At the LDA on r²SCAN+rVV10 geometries level, an isolated slab with 8 metal-atom layers built from bulk P42/nmc HfO2 in the (100) orientation (Miller indices referred to a 3.6 × 3.6 × 5.2 Å cell, 4 H2O adsorbed per 37 Å² surface cell on each side) (remark: not checked against measurements; it may have no barrier to the lower form; some molecules are loosely bound and turn easily; sensitive to the arrangement of H; only metastable) shows a magnitude of the difference between its faces' vacuum levels of 0.49 eV.
At the r²SCAN on r²SCAN+rVV10 geometries level, a substrate-free GeO2 film (tetragonal rutile, P42/mnm) with (110) orientation and 4 layers of cations (2×1 supercell, 5 H2O adsorbed on each surface per 36 Å² cell) (remark: not checked against measurements; some molecules are loosely bound and turn easily; sensitive to the arrangement of H) shows a magnitude of the difference between its faces' vacuum levels of 0.00 eV.
At the PBEsol on r²SCAN+rVV10 geometries level, a free-standing (11-20) film of 6 cation layers cut from α (corundum, R-3c) Al2O3 (indexed on a 4.8 × 4.8 × 13.0 Å cell, with 2 HF taken up on each face per 36 Å² cell) (remark: not checked against measurements; sensitive to the arrangement of H) shows a magnitude of the difference between its faces' vacuum levels of 0.00 eV.
According to LDA on r²SCAN+rVV10 geometries, a free-standing (101) film of 6 cation layers cut from rutile (P42/mnm) TiO2 (2×1 cell, with 1 H2O taken up on each face per 50 Å² cell) (remark: not checked against measurements; sensitive to the arrangement of H) has a magnitude of the difference between its faces' vacuum levels of 0.00 eV.
According to r²SCAN+rVV10, a free-standing (110) film of 6 cation layers cut from tetragonal (P42/nmc) ZrO2 (indexed on a 3.6 × 3.6 × 5.2 Å cell, with 1 H2O taken up on each face per 26 Å² cell) (remark: not checked against measurements; it may have no barrier to the lower form; sensitive to the arrangement of H; only metastable) has a magnitude of the difference between its faces' vacuum levels of 0.09 eV and a change in ionisation energy from the bare film (from the bulk band edge, mean of both faces) of -0.94 eV.
According to HSE06 on r²SCAN+rVV10 geometries, a free-standing (001) film of 6 cation layers cut from monoclinic (P21/c) Hf0.5Zr0.5O2 (Hf and Zr in alternate planes, with 1 × (O replaced by NH) on each face per 27 Å² cell) (remark: not checked against measurements; sensitive to the arrangement of H) has a magnitude of the difference between its faces' vacuum levels of 0.13 eV and a change in ionisation energy from the bare film (from the bulk band edge, mean of both faces) of -1.00 eV.
According to r²SCAN+rVV10, a substrate-free (100) film of beta-Ga2O3 (C2/m) made up of 6 cationic layers (12.2 × 3.0 × 5.8 Å cell setting, 2×1 lateral supercell, uptake of 4 HF per 35 Å² of each surface) (remark: not checked against measurements; some molecules are loosely bound and turn easily; sensitive to the arrangement of H) has a magnitude of the difference between its faces' vacuum levels of 0.00 eV and a change in ionisation energy from the bare film (from the bulk band edge, mean of both faces) of 1.01 eV.
According to r²SCAN+rVV10, free-standing rs-MgO(110) (bulk space group Fm-3m, thickness of 10 cation layers) (2×2 supercell, 3 H2O adsorbed on each surface per 50 Å² cell) (remark: not checked against measurements; sensitive to the arrangement of H) has a magnitude of the difference between its faces' vacuum levels of 0.14 eV and a change in ionisation energy from the bare film (from the bulk band edge, mean of both faces) of -0.06 eV.
At the LDA on r²SCAN+rVV10 geometries level, a wurtzite AlN (11-20) slab model (space group P63mc, 10 cation layers, no substrate) (H2O adsorbed on both faces, 1 per 27 Å² on each) (remark: not checked against measurements; sensitive to the arrangement of H) shows a magnitude of the difference between its faces' vacuum levels of 0.00 eV.
At the PBEsol on r²SCAN+rVV10 geometries level, a substrate-free SnO2 film (tetragonal rutile, P42/mnm) with (110) orientation and 4 layers of cations (1:1 replacement of oxygen by NH, 2 per side in a 43 Å² (2×1) cell) (remark: not checked against measurements; sensitive to the arrangement of H) shows a magnitude of the difference between its faces' vacuum levels of 0.00 eV.